DFT results

* Gd2 O5 Ti1 (space group Pnma): r2SCAN+rVV10 average volume per atom 13.8 Å³ per atom
* Au1 La1 Sb2 (space group P4/nmm): PBEsol magnetic moment 0.00 Bohr magnetons per atom
* (20-1) Pd5 S2 surface (space group C2/c): r²SCAN surface energy σ 0.73 J/m²
* C4 N1 Ti5 (space group R-3m), neutral point defect V_{N}, N-rich conditions: r²SCAN formation enthalpy 2.69 eV
* TiPt6Ga (space group P4/mmm): r²SCAN ρ_calc 17.84 g/cm^3, decomposition energy ΔEd (compound minus competing phases) -5 meV per atom, cohesive energy Ec 5.93 eV per atom, density of states at the Fermi level 0.50 per eV per atom
* brookite (titanium(IV) oxide): an optimally tuned hybrid (PBE-based) excess of the minimum direct energy gap over Eg as predicted by the optimally tuned hybrid 0.00 eV, tuned short-range Fock exchange fraction α 21.3 %, spatial spread of the Wannier orbital on which the hybrid functional is tuned 1.10 Å²
* In3 La2 Pt4 (space group C2/m): r²SCAN average volume per atom 23.6 Å³ per atom
* Na2BaSi2O6 (space group P21): r²SCAN bulk modulus K 62 GPa
* Sb2 Sr1 (space group P21/m): r2SCAN+rVV10 mean energy for a set of vacant lattice sites 0.49 eV
* I2 O4 Sr3 Te1 (space group Amm2): HSE06 theoretical minimum direct band gap 4.59 eV, theoretical E_gap with SO coupling 4.17 eV
* (11-20) Hf1 Sn2 surface (space group P6222): r²SCAN surface energy σ 1.18 J/m²
* Pt1 Sc2 Si1 (space group Amm2): r2SCAN+rVV10 bulk modulus K 118 GPa
* Ca1 Mo1 O6 Sr2 (space group P21/c): r²SCAN ρ_calc 4.90 g/cm^3, decomposition energy ΔEd (compound minus competing phases) -21 meV per atom, cohesive energy Ec 5.77 eV per atom
* (221) Co1 Nb4 Si1 surface (space group P4/mcc), spin-unpolarized: PBEsol E_vac − EF 4.19 eV
* Cd4GeS6 (cadmium thiogermanate) (space group Cc): HSEsol magnetic moment 0.00 Bohr magnetons per atom
* ZrTi5ON5 (space group Cm), no spin: r²SCAN E_f -2.04 eV per atom
* (100) quadruple perovskite LaCu3Ru4O12 surface: r²SCAN adsorption energy of H2O calculated with the r²SCAN functional -1.14 eV, adsorption energy of NH3 calculated with the r²SCAN functional -1.55 eV, r²SCAN relative adsorption energy ΔΔE_ads(H2O − NH3) 0.409 eV
* (211) O4 Ti1 V2 surface (space group Fd-3m): r2SCAN+U+rVV10 (remark: may be polar) surface energy σ 1.98 J/m²
* Ca7 Ce8 H48 Re8 Tl1 (space group F-43m): r2SCAN+U ρ_calc 6.53 g/cm^3
* Al1 B8 Hf3 (space group P6/mmm): LDA average volume per atom 9.2 Å³ per atom
* Ga1 Hg17 Mg18 S36 (space group C2): r2SCANh E_f -0.96 eV per atom
* (211) Ag2 Al1 Sr2 surface (space group Immm): r²SCAN surface energy σ 0.67 J/m²
* Hf4 N6 Sr1 (space group Cmcm): HSE06 theoretical minimum direct band gap 1.39 eV
* Pb7Al16SbTe32 (space group I422): HSEsol theoretical Eg 0.00 eV
* Mn8 O30 Sr13 (space group P-1): r2SCAN+U highest magnetic moment on any atom 2.50 μB, magnetic polarization J 0.00 T, ferromagnetic stabilization energy relative to the lowest competing magnetic order -8 meV per magnetic atom
* Ge2 Rh3 Zr1 (space group Pmc21), point defect He_{i}: r²SCAN binding energy of a single interstitial He atom -2.96 eV, relaxation volume of one He interstitial 8.3 Å³, change in total magnetic moment of the cell on adding one He atom 0.00 μB
* B1 Hf5 N4 (space group I4/m): PBEsol weighted surface energy γ̄ (Wulff shape) 1.801 J/m², flatness of the Wulff polyhedron 1, elongation of the Wulff polyhedron 1.03, ECS sphericity 0.82, formation energy E_f of 5 nm NPs -1.484 eV per atom
* Al1 Cd2 Cu1 S4 (space group Cm): HSE06 theoretical Eg 1.67 eV
* (101) Cs1 F4 Tl1 surface (space group Pbcm): r²SCAN surface energy σ 0.31 J/m²
* (100) Cd1 Eu3 O1 surface (space group Pm-3m): r²SCAN r2SCAN E_ads(NH3, molecular) -0.56 eV
* Ca1 Rh1 Zn2 (space group Pnma): r²SCAN average volume per atom 18.8 Å³ per atom
* MgPt5 (space group Cmmm), (151) surface: r²SCAN surface energy σ 1.87 J/m²